r²SCAN run on monoclinic SrNiGe₂ [#10] finished: near-Fermi-level density of states (DOS, window half-width ≈ 0.4 eV) = 0.469 states/eV per atom
HSE run on hexagonal ScCu₂Al₃ [#191], hafnium atom occupying a scandium lattice site, with 11.1% hafnium finished: near-Fermi-level density of states (DOS, window half-width ≈ 0.4 eV) = 0.245 states/eV per atom